Computed values

r²SCAN+U shifted to the HSE06 gap run on NaBaUCl6 (P-31c) finished: refractive index at long wavelengths = 1.68, electronic permittivity = 2.81, refractive index at 589 nm = 1.71, birefringence at long wavelengths = 0.010, birefringence at 589 nm = 0.010, Abbe number = 24